Computed values

VRh2Pt (space group Ama2) by vdW-DF3-opt2 → energy of formation -0.4 eV per atom
TiVMoRu (space group F-43m) by GGA-PBEsol → energy of formation -0.3 eV per atom
CdSiS3 (space group R-3) by PET-OMat-S+D3(BJ) (machine-learned potential) → energy of formation -0.6 eV per atom
LaPtBN (space group P4/nmm) by optPBE-vdW → energy of formation -1.2 eV per atom
Cd2Si2PAs3 (space group C2) by MACE-MPA-0 (machine-learned potential) → energy of formation -0.2 eV per atom
ScGe2SbSe5 (space group P3m1) by SevenNet-l3i5 (machine-learned potential) (remark: doubtful: it includes the strain energy of another functional's geometry) → energy of formation -0.6 eV per atom
ordered In1.5Al0.5O3 (space group P-6m2) by GGA-PBEsol → energy of formation -1.9 eV per atom
SrCa2Zr3N6 (space group C2/m) by PET-OMat-S (machine-learned potential) → energy of formation -1.5 eV per atom
SrAgAuAl3 (space group P63/mmc) by HSE06 → energy of formation -0.4 eV per atom
CdZrN2 (space group R-3m) by LDA → energy of formation -1.2 eV per atom
RaBaSe2 (space group R-3m) by SOGGA → energy of formation -1.9 eV per atom
ordered Ti0.25Hf0.75B (space group Pmm2) by r2SCAN+SOC → energy of formation -0.8 eV per atom